Computed values

4H-SiC (space group P63mc), Fe on Si's site, 4H polytype, charge +1, spin 3/2, on the hexagonal site of Si, about C3v symmetry, nucleus: C with 3 Si at 1.89 to 1.91 Å and 1 Fe at 1.95 Å, 1.95 Å from the atom with the most spin, mean of 3 alike; DD-PBE0 on HSE06 geometries (remark: the ground state is unsure); isotropic ¹³C hyperfine coupling constant: -6.60 MHz; axial component b of the carbon-13 hyperfine tensor (A∥ = a + 2b): -3.38 MHz; spin density integrated over the atom's Voronoi cell: -0.084 electrons